Calculated properties

CsCuI$_{3}$ (P6$_{3}$/mmc), on the lattice of CsMnI3
functional: r2SCAN+rVV10
magnetization M: 0.00 Bohr magnetons per atom

In$_{3}$Al$_{2}$As$_{5}$ (I$\bar{4}$m2)
functional: AM05
effective mass of electrons: 0.03 m_e